Simulation summary

## regular near-interface Si–Si bond in SiO2/Si0.5Ge0.5(001) (Si0.5Ge0.5 pseudomorphic to Si), 1.6 Å into the Si0.5Ge0.5 from interface 1, total charge 0, reaction: Si-Si + NH3 → Si-NH2 + H-Si
hybrid DFT (HSE06) results
remark: one path at one site in one model; the bonds that change differ from those named; an end point may not be fully relaxed; not checked against measurements
energy at the top of the minimum-energy path relative to the unreacted neutral site and isolated NH3: 3.04 eV
energy of the final state with respect to the neutral site plus free NH3: 1.35 eV

## O vacancy in the near-interface region of crystalline monoclinic HfO2(001) on amorphous SiO2, 2.2 Å into the amorphous SiO2 from interface 1, total charge 0, reaction: among the atoms of Si-Si + NH3, a step that breaks Si-Si and N-H and forms Hf-O, Hf-N, Hf-O, Si-O and Si-H
RPBE results
remark: one path at one site in one model; a more direct path may be much lower; not checked against measurements
energy at the top of the minimum-energy path relative to the unreacted neutral site and isolated NH3: 1.36 eV